Task: estimate the PBE+D3 result for BiSbSeTe2 [R3m] (remark: doubtful: it includes the strain energy of another functional's geometry).
Answer: formation energy -0.21 eV atom⁻¹

Q: What does PBEsol give for ordered Ga0.8Al0.2P [Imm2, No. 44] (remark: doubtful: it includes the strain energy of another functional's geometry)?
A: The formation energy is -0.42 eV atom⁻¹.

Q: What does PBEsol give for LiBiO3 [R-3c, No. 167] (remark: doubtful: it includes the strain energy of another functional's geometry)?
A: The formation energy is -1.19 eV atom⁻¹.

Q: What does MACE-MPA-0 (machine-learned potential) give for Li4SiO4 [Cmcm]?
A: The formation energy is -2.47 eV atom⁻¹.
As measured, Li4SiO4 (P21/m) has a formation enthalpy of -552.5 kcal/mol, or -2.662 eV/atom (298 K).

Task: estimate the LDA result for Ag2AlGaTe4 [I-4, No. 82] (remark: doubtful: it includes the strain energy of another functional's geometry).
Answer: formation energy -0.24 eV atom⁻¹

Q: What does PBEsol give for LaNbO4 [I4_1/a, No. 88]?
A: The formation energy is -3.18 eV atom⁻¹.

Task: estimate the PET-OMAD-S (machine-learned potential) result for GaAl2B5N8 [Pm, No. 6].
Answer: formation energy -0.96 eV atom⁻¹

Task: estimate the vdW-DF result for a 2D sheet of rhombohedral Bi2Se3 [R-3m, No. 166] (1 layer) (remark: doubtful: it includes the strain energy of another functional's geometry).
Answer: formation energy -0.32 eV atom⁻¹

Q: What does RPBE give for Co2Ni2SiGe [Pm, No. 6] (remark: doubtful: it includes the strain energy of another functional's geometry)?
A: The formation energy is -0.32 eV atom⁻¹.

Task: estimate the AM05 result for Ba2TiNbO6 [Fm-3m].
Answer: formation energy -3.16 eV atom⁻¹

Q: What does LDA give for ordered Cd0.5Zn0.5O [Cmmm, No. 65]?
A: The formation energy is -1.46 eV atom⁻¹.

Task: estimate the PET-OMAD-S (machine-learned potential) result for Zn4TeSSe2 [Cm, No. 8].
Answer: formation energy -0.61 eV atom⁻¹

Task: estimate the SevenNet-l3i5+D3(BJ) (machine-learned potential) result for ordered SiSe1.5S0.5 [C2, No. 5].
Answer: formation energy -0.50 eV atom⁻¹

Q: What does PBE give for K2WCl6 [Fm-3m, No. 225]?
A: The formation energy is -1.36 eV atom⁻¹.
As measured, it has a formation enthalpy of -1380 kJ/mol (single crystal, 298 K).

Q: What does PBEsol give for TiW3 [Cmmm]?
A: The formation energy is -0.04 eV atom⁻¹.

Q: What does PBE give for Na3Ag2Cl5 [Immm, No. 71] (remark: doubtful: it includes the strain energy of another functional's geometry)?
A: The formation energy is -1.28 eV atom⁻¹.